Formula	Symmetry	System	Method	Result
tetragonal InPt<sub>8</sub>	I4/mmm, tetragonal	-	r2SCAN	volume 15.7 Å³ per atom
AgGa6Sn	P-1	-	r2SCAN	permittivity at 633 nm (ε1) -29; permittivity at 633 nm (ε2) 31
rhombohedral BaPdP<sub>2</sub>O<sub>8</sub>	R-3, rhombohedral	-	r2SCAN	electron mass (in the ab plane) 6.9 m_e; electron mass (along c) 10 m_e
C12H19NO6	P21	-	r2SCAN+rVV10	calculated least direct gap 4.20 eV
C14 Ru<sub>2</sub>Y	-	99Ru Mössbauer effect	r2SCAN	mean isomer shift against Ru metal 0.14 mm/s
Sr5Ni2Sb	I4/mcm	-	r2SCAN	net spin moment (with spin-orbit coupling) 0.26 μB per formula unit
tetragonal Mg<sub>2</sub>LaGe<sub>2</sub>	I4/mmm, tetragonal	-	r2SCAN	absorption of a small sphere in water (400 to 700 nm) 15 μm²/μm³; absorption of a small sphere in water (700 to 1350 nm) 5.1 μm²/μm³
tetragonal Al<sub>5</sub>Ga<sub>2</sub>Ag	I4/mmm, tetragonal	-	r2SCAN	reflectance (450 nm) 87 %; reflectance (550 nm) 87 %; reflectance (633 nm) 87 %; reflectance (650 nm) 87 %